At the DFT (r2SCAN) level, Ga substituting for Zn (site 1 of 3) in Sr4Zn3Si in Pmm2 (1 in 12) shows a substitution energy of -0.57 eV.
According to rMS-RPBEl, a Ta_W center in LuWO4 in P2/c (1/4 substitution) has a density of states within about 0.4 eV of the Fermi level of 0.371 states/eV per atom.
According to hybrid DFT (HSE06), an As_Si center (6-fold site) in Zr10Si7 in P-31m (1/21 substitution) has a substitution energy of -1.45 eV.
At the hybrid DFT (HSE06) level, SrAu4CuGa2 in R-3m shows a density of states within about 0.4 eV of the Fermi level of 0.305 states/eV per atom.
At the HISS level, the (100) face of AgCuF3 in Pnma (8.3 Å thick layer) (remark: doubtful) shows a magnetic moment of 0.20 μB/atom.
At the DFT (r2SCAN) level, the (11-20) face of BaSrMgPd in R3m (6.9 Å thick layer) shows a density of states within about 0.2 eV of the Fermi level of 0.716 states/eV per atom.
According to r²SCAN+rVV10, Fe substituting for Si in Mn3Si in Fm-3m (1 in 8) (remark: doubtful: the cells may be in different spin or electronic states, so their differences needn't come from the stated change) has a substitution energy of 4.81 eV.
At the DFT (r2SCAN) level, a Cd_Cr center in CrN in I4/mmm (1/16 substitution) shows a lattice constant a of 2.965 Å, a lattice constant c of 4.176 Å, a mean distance from the doped site to its 6 nearest neighbours of 2.233 Å and a change in volume per atom of 2.562 %.